Computed values

At the HSEsol level, ZrKF₅ (#71) shows a calculated E_g^dir of 8.237 eV. According to hybrid DFT (HSE06), Pb₃Sn₂Si₃ (#35) (-0.5% biaxial strain parallel to (001)) has a calculated energy gap of 0.00 eV. At the BLYP level, NbAlO₄ (#216) shows a VRH Poisson's ratio of 0.391, a speed of sound (longitudinal, polycrystalline) of 7.510 km/s, a polycrystalline shear wave velocity of 3.173 km/s and an elastic Debye temperature θ_D of 367.9 K. At the DFT (r2SCAN) level, KLaBaF6 (P-6) (on the lattice of KLaPbF6) shows a lowest ω_opt(Γ) (< 0 if imaginary) of 48.15 cm-1.